Calculated properties

When an O vacancy with added F near the interface of amorphous ZrO2 on amorphous Al2O3 (1.8 Å into the amorphous ZrO2 from interface 1) is calculated with HSE06 hybrid DFT (remark: one site in one model; shallow levels aren't counted), the stable charge across the gap of amorphous ZrO2 is 1 e.